DFT results

At the rev-vdW-DF2 level, CHC overlayer on TiN(100) with both N and Ti exposed (slab cell with a surface area of 1.07 nm²) shows a Φ at 0.9 adsorbates per nm² of 3.73 eV, an average Bader charge per adsorbate at a coverage of 0.9 nm⁻² of -0.67 e, a Φ at 3.7 adsorbates per nm² of 4.45 eV and an average Bader charge per adsorbate at a coverage of 3.7 nm⁻² of -0.60 e.
According to r2SCAN-D4//ωB97X-D3(BJ), gaseous TaClBr⁺ (triplet, cation of: bromochlorotantalum) (remark: the singlet is spin-contaminated, so the true gap is probably about twice this) has an electronic energy of the singlet state with respect to the triplet state of 0.18 eV.
At the ωB97X-D3(BJ) level, the product complex of the gas-phase ligand exchange Co(CH2CHCH2)(CO)3 + SiH2Cl2 → CoH(CO)3 + SiHCl2CH2CHCH2 (singlet) shows a Si–C separation for the bond created by the reaction of 1.86 Å and a MBO of the Si–C bond that forms in the reaction of 1.09.
At the r2SCAN+rVV10 level, a free-standing (101) film of 8 cation layers cut from polar orthorhombic (Pca21) HfO2 (polar axis c, with 3 HCl taken up on each face per 36 Å² cell, faces named by its polarization as cut) (remark: not checked against measurements; the film left that phase as it relaxed, and what it became depends on the search) shows a mean bond length of Cl bound to 1 cation (at the polarization's negative face) of 2.48 Å, a mean Bader charge of Cl bound to 1 cation (at the polarization's negative face) of -0.65 e, an average M–Cl_2c bond length on the negative polar face of 2.56 Å, a mean Bader charge q$_B$ of chlorine with 2 cation neighbours at the negatively polarised face of -0.67 e, an average M–O_3c bond length on the negative polar face of 2.10 Å and a mean Bader charge q$_B$ of oxygen with 3 cation neighbours at the negatively polarised face of -1.31 e.
At the rev-vdW-DF2 on r2SCAN+rVV10 geometries level, Ir adatom on pristine freestanding monolayer h-BN (remark: the same calculation in r2SCAN+rVV10 missed its lab check) shows an E$_{bind}$ at the most favourable binding site, free-atom reference, positive when bound of 0.99 eV and a transition-state energy for penetration relative to the free atom of 4.20 eV.
At the transition-state theory on rev-vdW-DF2//r2SCAN+rVV10 (no better than guessing on published processes) level, the initial uptake of HfCl4 after the inhibitor acetylacetone (enol) (100 Pa; a full layer wherever it stays) on W(110) (clean) vs. a-SiO$_2$ (4.1 OH nm⁻²) (precursor gas at 10 Pa) (remark: this method missed its lab check on sticking probabilities; first steps on ideal surfaces, not a film's selectivity; one patch of a glass that a learned potential made; the limits are for a further step that takes 1 s or no time; the slab has a lower form; this approach missed its lab check on selectivity; uptake on W(110) is rough) shows a lower limit of log10 of the uptake-rate ratio W(110)/SiO$_2$ at 150 °C of -18.5, a lower limit of log10 of the uptake-rate ratio W(110)/SiO$_2$ at 250 °C of -18.0, a lower limit of log10 of the uptake-rate ratio W(110)/SiO$_2$ at 350 °C of -17.3, an upper bound on log10 of the uptake-rate ratio, W(110) to SiO$_2$, at 150 °C of -10.7, an upper bound on log10 of the uptake-rate ratio, W(110) to SiO$_2$, at 250 °C of -9.2 and an upper bound on log10 of the uptake-rate ratio, W(110) to SiO$_2$, at 350 °C of -7.8.
At the HSE06 on r2SCAN geometries level, an O atom (bonded to 1 In, 2 Ga and 1 Zn; 2.67 Å from the defect) at an O vacancy (charge +2; the missing O was bonded to 2 In and 2 Ga; nearest metals In at 2.3 Å, Ga at 2.5 Å, In at 2.6 Å, Ga at 3.0 Å and Ga at 3.3 Å) in amorphous InGaZnO$_4$ with a low mass density of 5.53 g cm⁻³ (remark: such values missed their lab check; a learned potential made the glass) shows a nuclear quadrupole coupling constant C_Q of ¹⁷O of 2.40 MHz.
According to DFT-PBEsol, the band of the symmetric Si-N stretch of N bonded to Hf and two Si (mixed with the skeletal bend at Si bonded to Cl, Hf and three N; one mode per cell) at the reacting site after the step HfCl4 → HfCl3* + Cl* on clean β-Si$_3$N$_4$(0001) surface (1.5 nm² per periodic cell) (remark: not checked against measurements; the product may have lower forms; less sure, as it couples to atoms that were held; rough, from few k-points) has a total in-plane IR intensity per cell (both components added) of 10 km/mol.